formula; case; theory; result
gaseous SnF4(PH3); name: tetrafluoro(phosphine)tin; ωB97M-V//ωB97X-D3(BJ); "proportion of P 3p character in the vertically ionised molecular orbital 50 %; proportion of F 2p character in the vertically ionised molecular orbital 32 %; proportion of P 3s character in the vertically ionised molecular orbital 8 %; proportion of H 1s character in the vertically ionised molecular orbital 6 %; rms radius of the orbital vacated by ionization without geometry relaxation 1.9 Å"
gaseous P(OEt)2; name: diethoxophosphorus; ωB97M-V//ωB97X-D3(BJ); "proportion of P 3p character in the vertically ionised molecular orbital 78 %; proportion of O 2p character in the vertically ionised molecular orbital 15 %; rms radius of the orbital vacated by ionization without geometry relaxation 1.6 Å"
gaseous PPhCl2; name: dichloro(phenyl)phosphine; ωB97M-V//ωB97X-D3(BJ); "proportion of P 3p character in the vertically ionised molecular orbital 38 %; proportion of Cl 3p character in the vertically ionised molecular orbital 35 %; proportion of P 3s character in the vertically ionised molecular orbital 14 %; proportion of C 2p character in the vertically ionised molecular orbital 10 %; rms radius of the orbital vacated by ionization without geometry relaxation 1.9 Å"
gaseous PH(OH); name: hydrido(hydroxo)phosphorus; ωB97M-V//ωB97X-D3(BJ); "proportion of P 3p character in the vertically ionised molecular orbital 83 %; proportion of O 2p character in the vertically ionised molecular orbital 16 %; rms radius of the orbital vacated by ionization without geometry relaxation 1.5 Å"